Task: estimate the B2GP-PLYP-D3(BJ)//ωB97X-D3(BJ) result for the gas-phase ion-pair dissociation e⁻ + CF3CH2OH → OCH2CF3⁺ (rearranged) + H⁻ + e⁻ (parent molecule: 2,2,2-trifluoroethanol) (remark: not checked against measurements).
Answer: thermochemical threshold at 0 K 11.73 eV

Task: estimate the LAK on r²SCAN geometries result for an In atom (bonded to 5 O; 3.59 Å from the defect) at interstitial H (charge -1; as a hydroxyl; nearest metals Ga at 2.4 Å, In at 2.6 Å, In at 2.7 Å, Zn at 3.3 Å and In at 3.6 Å) in amorphous phase of In-Ga-Zn-O with 3:1:2 cation stoichiometry (remark: such values missed their lab check, which had only other elements; a learned potential made the glass; it may ionize in a larger cell; metals trap two of the electrons, and in HSE06 such forms are almost never as stable as charge +1).
Answer: quadrupole coupling constant C_Q of ¹¹⁵In -209 MHz

Task: estimate the rev-vdW-DF2 result for Mo(110) slab with a SiF adsorbate layer (1.12 nm² cell).
Answer: Φ at 13.4 adsorbates per nm² 6.42 eV and average QTAIM (Bader) charge per adsorbate at 13.4 nm⁻² -0.11 e

Task: estimate the rev-vdW-DF2 result for SiFCH3 adsorbed on CsCl-type RuSi(110) with Ru/Si termination.
Answer: d(Si_ads–Ru_surf), shortest 2.45 angstrom, shortest bond from adsorbate Si to surface Si 2.92 angstrom, r(C–H) within the adsorbate 1.10 angstrom, r(C–Si) within the adsorbate 1.87 angstrom and r(Si–F) within the adsorbate 1.64 angstrom

Task: estimate the ωB97M-V//ωB97X-D3(BJ) result for the electron-induced breakup of a free MnOCl2 molecule into structurally rearranged MnOCl⁺, a neutral chlorine atom and 2 outgoing electrons (remark: not checked against measurements; a ground state's spin is unsure).
Answer: thermochemical threshold at 0 K 12.59 eV

Task: estimate the DFT-PBEsol result for vacancy-compensated Pb-doped ZrO2 (monoclinic, P21/c) with 3.12% Pb on cation sites and 1.56% vacancies on O sites (stress-free, one quasi-random Zr31PbO63 cell) (remark: not checked against measurements).
Answer: total energy difference with respect to the polar Pca2_1 polymorph -38.0 meV per formula unit

Q: What does transition-state theory on rev-vdW-DF2//r²SCAN+rVV10 give for the reaction Ru(EtCp)2 → C14H17Ru* + H* (by C-H scission; Ru(EtCp)2 = bis(ethylcyclopentadienyl)ruthenium) at a full inhibitor layer of butanethiol (bound by BuSH → C4H9S* + ½ H2; 6.1 per nm²) on pristine Cu(111) (1.48 nm² cell, gas at 10 Pa) (remark: not checked against measurements; a surface atom is drawn up, over an unknown barrier; from a constrained structure, not a true saddle; with estimated vibrations)?
A: The Arrhenius Ea of the reaction from the adsorbed state at 250 °C is 3.20 eV, the log10 of the rate constant from the adsorbed state in s⁻¹ at 250 °C is -16.9 and the log10 of the reaction probability at 250 °C is -32.2.

Task: estimate the r²SCAN+rVV10 result for the reaction OH* + H2 → H* + H2O on TiN(111) terminated by a full O overlayer where the next N plane would sit, with one H per three O (0.93 nm² cell) (remark: this method missed its lab check on barriers).
Answer: activation barrier relative to the adsorbed state 2.64 eV and ΔE‡ relative to the separated reactants 2.56 eV

Task: estimate the transition-state theory on optB88-vdW//r²SCAN+rVV10 result for the reaction C2H5O* + H2 → EtOH + H* at a full inhibitor layer of ethanol (bound by EtOH + OH* → C2H5O* + H2O; 5.6 per nm²) on Cu2O(100) with 5.6 bridging OH per nm² (a model of copper's native oxide) (1.43 nm² cell, gas at 10 Pa) (remark: r2SCAN+rVV10 missed its lab check on layers' densities and losses).
Answer: log10 of the net rate per site in s⁻¹ at 150 °C, for this reaction in the absence of competing ones -12.2, log10 of the net rate per site in s⁻¹ at 250 °C, for this reaction in the absence of competing ones -9.3, log10 of the net rate per site in s⁻¹ at 350 °C, for this reaction in the absence of competing ones -7.4 and log10 of the net rate per site in s⁻¹ at 450 °C, for this reaction in the absence of competing ones -6.0

Task: estimate the LAK on r²SCAN geometries result for an H atom (of a hydroxyl; nearest O at 0.997 and 1.74 Å; its O has In at 2.19 Å (which has 6 O), In at 2.20 Å (5 O), In at 2.29 Å (5 O)) at interstitial H (charge +1; as a hydroxyl; nearest metals In at 2.5 Å, In at 2.7 Å, In at 2.7 Å, Zn at 2.7 Å and Ga at 2.7 Å) in amorphous phase of InGaZnO4 (3 K/ps quench) (remark: such values missed their lab check, which had only other elements; a learned potential made the glass).
Answer: C_Q(²H) 0.200 MHz and electric field gradient asymmetry parameter 0.04

Task: estimate the rev-vdW-DF2 result for H absorbed interstitially just under the Al-terminated (001) surface of CuAl2 (θ phase) (the most weakly bound atom of an adsorbed layer of 9.6 H atoms/nm² (7 per cell), with the others left on the surface, most stable site up to 2.15 Å deep).
Answer: H z-coordinate relative to the top atoms of the clean slab (positive towards vacuum) -1.57 angstrom, H–Al NN distance 1.70 angstrom, r(H···H) to the closest other H in the layer 2.35 angstrom and Bader effective charge of H -0.91 e

Q: What does B2GP-PLYP-D3(BJ)//ωB97X-D3(BJ) give for the gas-phase dissociation Cu(acac)(C2H4) → Cu(C2H4) + acac (acac: acetylacetonato) (remark: not checked against measurements)?
A: The D_0 is 5.02 eV.

Q: What does ωB97X-D3(BJ) give for gaseous HfCl(OH)2⁻ (singlet, anion of: chlorodihydroxohafnium)?
A: The Hf partial atomic charge (Hirshfeld) is 0.04 e, the Cl partial atomic charge (Hirshfeld) is -0.37 e and the Hirshfeld q(OH) per ligand is -0.34 e.

Task: estimate the DFT-r2SCAN result for a Zn atom (bonded to 5 O; 3.33 Å from the defect) at interstitial H (charge -1; as H on metal; nearest metals Ga at 1.6 Å, Zn at 2.0 Å, In at 2.7 Å, Zn at 3.0 Å and Zn at 3.3 Å) in amorphous phase of In-Ga-Zn-O with 4:2:3 cation stoichiometry (remark: such values missed their lab check; a learned potential made the glass; usually not the lowest form at this charge).
Answer: ⁶⁷Zn NMR quadrupolar coupling parameter C_Q -22.5 MHz and electric field gradient asymmetry parameter 0.45

Task: estimate the DFT-r2SCAN result for substitutional Zn on the Zr site (Zn_Zr) in m-ZrO2 (charge -2).
Answer: Zn off-site displacement Δr 0.13 angstrom

Q: What does transition-state theory on optB88-vdW//r²SCAN+rVV10 give for the reaction N-H* + Ru(tmm)(CO)3 → N-Ru(CO)3(tmm·H)* (Ru(tmm)(CO)3 = tricarbonyl(trimethylenemethane)ruthenium) at a full inhibitor layer of benzotriazole (bound by benzotriazole + NH2* → C6H4N3* + NH3; 3.4 per nm²) on amorphous Si3N4 with 4.3×10¹⁴ cm⁻² NH2 and 4.3×10¹⁴ cm⁻² NH (1.16 nm² cell, gas at 10 Pa) (remark: not checked against measurements; a higher saddle may lie on the way; from a constrained structure, not a true saddle; its edge-sharing tetrahedra may be unusually reactive; one patch of a glass that a learned potential made; the slab has a lower form; the true top may be higher; with estimated vibrations)?
A: The Arrhenius Ea of the reaction from the adsorbed state at 250 °C is 2.84 eV, the log10 of the rate constant from the adsorbed state in s⁻¹ at 250 °C is -14.2, the log10 of the reverse rate constant in s⁻¹ at 250 °C is 7.2 and the log10 of the one-way (forward) rate per site in s⁻¹ at 250 °C, with no reverse reaction is -21.1.

Task: estimate the B2GP-PLYP-D3(BJ)//ωB97X-D3(BJ) result for gaseous MoCpCl2⁻ (triplet, anion of: dichloro(cyclopentadienyl)molybdenum).
Answer: electronic spin-state splitting E_quintet − E_triplet 0.36 eV

Q: What does optB88-vdW//r²SCAN+rVV10 give for H2O adsorbed on a full inhibitor layer of aniline (bound by aniline → C6H6N* + ½ H2; 1.9 per nm²) on pristine Ru(0001) (1.57 nm² cell) (remark: r2SCAN+rVV10 missed its lab check on layers' densities and losses)?
A: The adsorption energy for molecular (undissociated) adsorption, negative if favourable is -0.82 eV.

Task: estimate the HSE06 on r²SCAN geometries result for Cu_Ge at the 90° Shockley partial in Ge (No. 227) (Burgers vector 1/6⟨112⟩, line along ⟨110⟩, glide plane (111), core structure: glide set, with the double-period reconstruction, one defect per 16.1 Å of line) (remark: the same calculation in r2SCAN missed its lab check in Si; an electronic state is unsure).
Answer: Eb to the dislocation (Eb > 0 attractive), EF − E_VBM = 0.04 eV 1.21 eV and Eb to the dislocation (Eb > 0 attractive), EF − E_VBM = 0.61 eV 0.96 eV

Q: What does DD-RSH-CAM give for substitutional Mo on the In site (Mo_In) in InAl7N8 (No. 8) (an ordered alloy)?
A: The max. stable charge state q is 3 e and the lowest thermodynamically stable charge state is -1 e.

Task: estimate the G0W0@r²SCAN + r²SCAN relaxation energies result for substitutional B on the Hf site (B_Hf) in HfZrO4 (No. 65) (remark: the host's gap may be too narrow; the carriers probably lie mostly on the host's atoms; not converged with the cell's size; not checked against measurements).
Answer: transition level ε(3+/2+) measured from the VBM 1.25 eV

Q: What does r²SCAN+rVV10 give for vacancy-compensated Pb-doped HfO2 (monoclinic, P21/c) with 3.12% Pb on cation sites and 1.56% vacancies on O sites (stress-free, one quasi-random Hf31PbO63 cell) (remark: not checked against measurements)?
A: The bulk modulus K (VRH) is 173 GPa and the Hill-averaged shear modulus is 99 GPa.

Task: estimate the DFT (LDA) result for O-deficient orthorhombic Pca2_1 ZrO2 with uncompensated vacancies on 3.12% of the O sites ((111) film at 0% biaxial strain, Zr32O62 cell) (remark: not checked against measurements).
Answer: a-axis length 5.210 angstrom, lattice constant b 5.017 angstrom and c lattice parameter 5.008 angstrom

Task: estimate the ωB97M-V//ωB97X-D3(BJ) result for the electron-induced loss of a singly charged chlorine cation from gas-phase MoCl(CO) leaving neutral Mo(CO) and 2 free electrons (remark: not checked against measurements).
Answer: thermochemical threshold at 0 K 17.89 eV